Simulation summary

GGA-PBEsol gives a (11-20) slab of Ga3AlAs2Sb2 [P3m1] (thickness t = 10.5 Å) a theoretical smallest valence-to-conduction band gap at the same k-point of 0.870 eV. PET-OMat-S (machine-learned potential) gives a substitutional Pb impurity at the In site in ordered Sc0.6In0.4N [C2/m] (1 of 6 replaced) a substitution energy of 2.18 eV. optB88-vdW predicts that a sheet of HfZrSn2S8 [Pm] (1 layer) has an effective mass of electrons of 0.74 m_e. r2SCAN+D4 predicts that a (11-20) slab of ordered Mg0.5Zn0.5Se [P3m1] (thickness t = 10.4 Å) has a conduction band minimum below the vacuum level of 3.36 eV. GGA-PBEsol gives a (100) slab of C54 TiSi2 [Fddd] (thickness t = 3.6 Å) a ⟨d_NN⟩ of 2.454 Å, a film thickness t from the outermost nuclear positions of 2.220 Å and a closest atom–atom distance of 2.440 Å. PBE+D3(BJ) predicts that a sheet of ScCl3 [R-3] (1 layer) (remark: doubtful) has a hole eff. mass (directional harmonic avg.) of 0.858 m_e. GGA-PBE gives PtAuGe8 [C222] (remark: doubtful) a DOS within ~0.4 eV of E_F of 0.353 states/eV per atom. r2SCAN meta-GGA gives a substitutional Zn impurity at the Ga site (site 2 of 2) in ordered Ga0.5Al0.5As [Cm] (1 of 9 replaced) an a of 6.953 Å, a b lattice parameter of 12.01 Å, a lattice parameter c of 6.963 Å, a mean dopant–neighbour distance over the 4 closest atoms of 2.444 Å and a ΔV/V (per-atom volumes) of -0.121 %. HSE06@PBE predicts that a (100) slab of ordered Ge0.5Si0.5O2 [Pmn2_1] (thickness t = 4.2 Å) has an ionization energy of 8.56 eV. rev-vdW-DF2 predicts that a free-standing 2D crystal of orthorhombic PdS2 (layer count 2) has a conduction band minimum below the vacuum level of 4.71 eV. GGA-PBE gives a neutral Co-on-Li antisite defect in LiScCoH5 [P4/nmm] (32-atom supercell, elemental reference states) a defect formation energy of 2.73 eV. r2SCAN meta-GGA gives a (100) slab of Pb6S5Se [C2/m] (thickness t = 19.2 Å) (remark: doubtful: it includes the strain energy of another functional's geometry) a surface energy γ of 0.45 J/m². MS2 gives a (100) slab of LaTe2 [Pma2] (thickness t = 15.8 Å) a vacuum work function of 4.40 eV. GGA-PBE gives the (001) surface of B20 RhGe [P213] (4.8 Å film) a vacuum work function of 4.46 eV. GGA-PBEsol predicts that the (010) surface of TaW2Ge2Si4 [Cm] (6.9 Å film) has a surface energy γ of 2.28 J/m². GGA-PBE predicts that Bi3YLu2O9 [P31m] has a volumetric mass density of 9.258 g/cm^3, a ⟨d_NN⟩ of 2.303 Å, an a of 6.451 Å, a lattice parameter c of 6.020 Å, a mean nearest-neighbour (NN) distance of yttrium for a coordination number of 7 of 2.396 Å and a mean nearest-neighbour (NN) distance of lutetium for a coordination number of 7 of 2.349 Å. BLYP gives the (010) surface of PdNiGe2 [Pmc21] (12.0 Å film) a DOS within ~0.2 eV of E_F of 0.465 states/eV per atom. rev-vdW-DF2 predicts that Sc2Ge2S5 [P-3m1] has an a of 3.761 Å and a lattice parameter c of 15.18 Å. r2SCAN meta-GGA predicts that a (110) slab of Ti3CoPd2Ge3 [Amm2] (thickness t = 5.3 Å) has a DOS within ~0.2 eV of E_F of 0.673 states/eV per atom. GGA-PBE predicts that the neutral Y vacancy in thortveitite-type Y2Si2O7 (supercell of 33 atoms) has a mean radial shift ⟨Δr⟩ of the defect's first neighbours (negative if inward) of 0.326 Å and a maximum host-atom displacement of 0.545 Å. PET-MAD-S 1.6 (machine-learned potential) predicts that Si7Ge [P-43m] has a v_t (polycrystal) of 4.451 km/s and a Debye temperature (elastic) of 537.1 K. HSE03 gives Ag2PdO2 [Immm] a theoretical smallest valence-to-conduction band gap at the same k-point of 1.992 eV. SevenNet-0 (machine-learned potential) predicts that a substitutional O impurity at the N site (site 5 of 8) in ordered Si2.5Ge0.5N4 [Pm] (1 of 16 replaced) has a substitution energy of -1.12 eV. HSE06@PBE predicts that Ga2AlSb3 [P3m1] has a theoretical smallest valence-to-conduction band gap at the same k-point of 1.064 eV.